Simulation summary

Task: estimate the r²SCAN+D3(BJ)-ATM+SOC result for TaNbC (P2/m).
Answer: electronic DOS in a window of about ±0.4 eV centered on the Fermi energy 0.299 states/eV per atom

Q: What does r2SCAN give for tetragonal KFe₂As₂ (I4/mmm)?
A: The electronic DOS in a window of about ±0.4 eV centered on the Fermi energy is 0.610 states/eV per atom, the spin polarization around the Fermi energy is -21.27 % and the largest local spin magnetic moment μ_spin is 1.406 μ_B.

Task: estimate the PBE result for trigonal PtSeTe (P3m1) (remark: doubtful).
Answer: electronic DOS in a window of about ±0.4 eV centered on the Fermi energy 0.323 states/eV per atom

Task: estimate the PBE result for AgCuSn (I4/mmm).
Answer: electronic DOS in a window of about ±0.4 eV centered on the Fermi energy 0.348 states/eV per atom

Q: What does PBE give for tetragonal BaTaAu₄Al₄ (P4mm)?
A: The electronic DOS in a window of about ±0.4 eV centered on the Fermi energy is 0.492 states/eV per atom.

Q: What does r2SCAN give for monoclinic ordered Zr₀.₅Ti₀.₅Si₂ (Pm)?
A: The electronic DOS in a window of about ±0.4 eV centered on the Fermi energy is 0.259 states/eV per atom.

Q: What does LDA+SOC give for Cl substituting for S (next to 3 Ta) in TaMoS4 (P-6m2) (under -1% of biaxial strain in the (0001) plane, 25% Cl) (remark: doubtful: the average over energy may be far from the value at the Fermi level itself, and can even change the other way)?
A: The electronic DOS in a window of about ±0.4 eV centered on the Fermi energy is 0.061 states/eV per atom.

Q: What does PBE+D3(BJ) give for a neutral Cu interstitial in Nb3Cl8 (P-3m1) (44-atom cell) (remark: doubtful)?
A: The electronic DOS in a window of about ±0.4 eV centered on the Fermi energy is 0.234 states/eV per atom.

Q: What does r2SCAN give for manganese substituting for nickel (MnNi) in cubic NiCu₃ (Fm3̄m) (1 out of 8)?
A: The electronic DOS in a window of about ±0.4 eV centered on the Fermi energy is 0.462 states/eV per atom, the spin polarization around the Fermi energy is -7.98 %, the M_tot per cell is 4.397 μ_B and the largest local spin magnetic moment μ_spin is 3.849 μ_B.

Q: What does PBE+D3(BJ) give for arsenic substituting for germanium (AsGe) (next to 3 Ge and 1 Si) in trigonal ordered Ge₂.₅Si₀.₅C (P3m1) (1 out of 20)?
A: The electronic DOS in a window of about ±0.4 eV centered on the Fermi energy is 0.171 states/eV per atom.

Task: estimate the PBE result for aluminum substituting for tin (AlSn) in hexagonal GdPt₂Sn (P6₃/mmc) (12.5% Al substitution).
Answer: electronic DOS in a window of about ±0.4 eV centered on the Fermi energy 0.492 states/eV per atom, spin polarization around the Fermi energy -8.78 %, M_tot per cell 56.84 μ_B and largest local spin magnetic moment μ_spin 6.971 μ_B

Task: estimate the PBE result for carbon substituting for nitrogen (CN) in B1 HfN (1 out of 16).
Answer: electronic DOS in a window of about ±0.4 eV centered on the Fermi energy 0.299 states/eV per atom